Simulation summary

DFT (LDA) run on NbSn2PtSe8 (P2/m, No. 10) (remark: doubtful: it relaxed to a cell whose proportions differ from the given one's by over 8%) finished: mean density of states in a window of roughly ±0.4 eV centred on E_F = 0.430 states/eV per atom
r2SCAN+rVV10 run on Hf2ZrPd3Zn6 (Imm2, No. 44) finished: mean density of states in a window of roughly ±0.4 eV centred on E_F = 0.391 states/eV per atom
PBEsol+SOC run on Co4Ni2Al3In3 (I4/mmm, No. 139) finished: mean density of states in a window of roughly ±0.4 eV centred on E_F = 0.614 states/eV per atom, largest local magnetic moment (spin contribution) = 0.483 μ_B, maximum on-site orbital magnetic moment (absolute value) = 0.024 μ_B
r2SCAN+D3(BJ) run on Ta2Sn2S7Se (P3m1), +1.5% uniaxial strain along [11-20] finished: mean density of states in a window of roughly ±0.4 eV centred on E_F = 0.310 states/eV per atom, energy difference ΔE with respect to the unstrained lattice = 2.046 meV per atom, σ_uniaxial (tensile > 0) = 1.993 GPa
HSE12s run on NbIn3 (Fmmm, No. 69) finished: mean density of states in a window of roughly ±0.4 eV centred on E_F = 0.149 states/eV per atom
DFT-HSE06 run on SnGe7C4 (P3m1), +1% uniaxial strain along [11-20], other dimensions held finished: mean density of states in a window of roughly ±0.4 eV centred on E_F = 0.111 states/eV per atom, energy difference ΔE with respect to the unstrained lattice = 1.021 meV per atom, σ_uniaxial (tensile > 0) = 1.971 GPa
PBEsol+SOC run on corundum-type V2O3 (R-3c) finished: mean density of states in a window of roughly ±0.4 eV centred on E_F = 0.782 states/eV per atom, largest local magnetic moment (spin contribution) = 1.147 μ_B, maximum on-site orbital magnetic moment (absolute value) = 0.029 μ_B [experiment: ordered moment 1.2 μB (for V)]
TPSS run on AuGeSb (P2_13, No. 198) (remark: doubtful) finished: mean density of states in a window of roughly ±0.4 eV centred on E_F = 0.388 states/eV per atom
DFT-PBEsol run on Co2FeGa (P4/mmm, No. 123) finished: mean density of states in a window of roughly ±0.4 eV centred on E_F = 0.608 states/eV per atom, spin polarization around the Fermi energy = -13.76 %, largest local magnetic moment (spin contribution) = 2.762 μ_B
vdW-DF run on NbAg2 (P6/mmm, No. 191) finished: mean density of states in a window of roughly ±0.4 eV centred on E_F = 0.514 states/eV per atom, Γ-point frequency of the computational cell's topmost phonon branch = 212.6 cm-1
DFT-HSE06 run on Rh3Pt3Au2Zn4 (I4/mmm, No. 139) finished: mean density of states in a window of roughly ±0.4 eV centred on E_F = 0.446 states/eV per atom
r2SCAN+SOC run on Ba6NaCd2In3 (Immm) finished: mean density of states in a window of roughly ±0.4 eV centred on E_F = 0.782 states/eV per atom
optB88-vdW run on Ir6Zn3Al2Ga (Immm, No. 71), +2.4% shear strain between [001] and [010] finished: mean density of states in a window of roughly ±0.4 eV centred on E_F = 0.294 states/eV per atom
SCAN run on Nb6BiSb (Pm-3) finished: mean density of states in a window of roughly ±0.4 eV centred on E_F = 0.605 states/eV per atom
DFT-HSE06 run on RhPdNi2Ge2 (P4mm, No. 99) finished: mean density of states in a window of roughly ±0.4 eV centred on E_F = 0.274 states/eV per atom
DFT-r2SCAN run on ZrTi2O (Cmmm, No. 65) finished: mean density of states in a window of roughly ±0.4 eV centred on E_F = 0.558 states/eV per atom
DFT-r2SCAN run on CuNiAgIn2 (Cm, No. 8) finished: mean density of states in a window of roughly ±0.4 eV centred on E_F = 0.419 states/eV per atom
DFT (LDA) run on CGe12Si3 (P3m1, No. 156) finished: mean density of states in a window of roughly ±0.4 eV centred on E_F = 0.058 states/eV per atom
DFT-HSE06 run on Ti3GaC (Cmcm, No. 63) finished: mean density of states in a window of roughly ±0.4 eV centred on E_F = 0.456 states/eV per atom
optB86b-vdW run on Zn3Al (P-1) finished: mean density of states in a window of roughly ±0.4 eV centred on E_F = 0.285 states/eV per atom
DFT-HSE06 run on In6P3Sb2As (C2/m, No. 12) finished: mean density of states in a window of roughly ±0.4 eV centred on E_F = 0.363 states/eV per atom, enthalpy of mixing ΔH_mix from the C2/m end members In2PSb and In2PAs = 7.169 meV per atom
DFT-HSE06 run on Pt10CuNi (Imm2, No. 44) finished: mean density of states in a window of roughly ±0.4 eV centred on E_F = 0.682 states/eV per atom, spin polarization around the Fermi energy = -46.19 %, largest local magnetic moment (spin contribution) = 1.500 μ_B
DFT-HSE06 run on Sc2BiTe (C2/m, No. 12) finished: mean density of states in a window of roughly ±0.4 eV centred on E_F = 0.465 states/eV per atom
DFT-PBEsol run on HfTi5Mo2Ga4 (C2/m, No. 12), +2.4% biaxial strain in the (001) plane, other dimensions held finished: mean density of states in a window of roughly ±0.4 eV centred on E_F = 0.629 states/eV per atom, energy difference ΔE with respect to the unstrained lattice = 18.14 meV per atom, average of the two in-plane principal stresses (tension taken as positive) = 7.327 GPa
optB88-vdW run on Sc4Au6CuAg (I4mm, No. 107) finished: mean density of states in a window of roughly ±0.4 eV centred on E_F = 0.367 states/eV per atom
DFT-HSE06 run on Ag10InSn (C2/m, No. 12) finished: mean density of states in a window of roughly ±0.4 eV centred on E_F = 0.228 states/eV per atom
vdW-DF-cx run on Sr2Ru4GaGeAs2 (Amm2) finished: mean density of states in a window of roughly ±0.4 eV centred on E_F = 0.549 states/eV per atom, enthalpy of mixing ΔH_mix from the I4mm end members SrRu2GeAs and SrRu2GaAs = -1.977 meV per atom
DFT-HSE06 run on Lu4Pd3PtP4 (Fmm2) finished: mean density of states in a window of roughly ±0.4 eV centred on E_F = 0.277 states/eV per atom, enthalpy of mixing ΔH_mix from the P-6m2 end members LuPtP and LuPdP = 0.682 meV per atom
AM05 run on La4NiPt3Zn2 (Cm, No. 8) finished: mean density of states in a window of roughly ±0.4 eV centred on E_F = 0.717 states/eV per atom
MS-B86bl run on TiPd3Si8 (Pm-3m, No. 221), on the lattice of NiPd3Si8 finished: mean density of states in a window of roughly ±0.4 eV centred on E_F = 0.365 states/eV per atom
DFT-PBEsol run on delta-tungsten mononitride (P-6m2, No. 187) finished: mean density of states in a window of roughly ±0.4 eV centred on E_F = 0.524 states/eV per atom, Voigt–Reuss–Hill shear modulus = 172.2 GPa, Hill-averaged Young's modulus = 452.8 GPa, stiffness matrix element C11 = 670.8 GPa, stiffness matrix element C12 = 225.3 GPa, stiffness matrix element C13 = 285.7 GPa [experiment: WN (phase not stated): Young's modulus 390 GPa (single crystal)]
DFT-r2SCAN run on Ta2NbMo2Rh (I4/mmm, No. 139) finished: mean density of states in a window of roughly ±0.4 eV centred on E_F = 0.630 states/eV per atom, Γ-point frequency of the computational cell's topmost phonon branch = 263.8 cm-1, enthalpy of mixing ΔH_mix from the P4/mmm end members Ta3Mo2Rh and Nb3Mo2Rh = 0.893 meV per atom